Computed values

Formula	Symmetry	System	Theory	Remark	Defect formation energy at the valence band maximum (q = 0) [eV]
alpha-GeTe	R3m	Sb on Te's site, in the growth that favours it most, with chemical potentials relative to the elements of -0.28 eV for Sb and -0.08 eV for Te	r2SCAN+rVV10 with HSE06 band edges + a hydrogenic model with r2SCAN's band mass	not checked against measurements	0.88